Computed values

* CdSiSb2 in P3m1, No. 156: r2SCAN meta-GGA DOS within ~0.2 eV of E_F 0.394 states/eV per atom, Fermi velocity averaged over the Fermi surface 4.092 10⁵ m/s
* SnNbSr2O6 in P4/m, No. 83: GGA-PBE V/N 14 Å3/atom
* WNbSr2O6 in P4/m, No. 83, 12 GPa: PET-OMAD-S (machine-learned potential) V/N 12 Å3/atom
* SiO2 in P6222, No. 180, (10-10)-plane biaxial strain: +1.5%, cell clamped out of plane: GGA-PBEsol m_e* 0.52 m0; vs measured: SiO2 (amorphous): electron mass = 0.5 m_e (film, tunnelling effective mass, thermally grown thin oxide, Fowler-Nordheim tunnelling)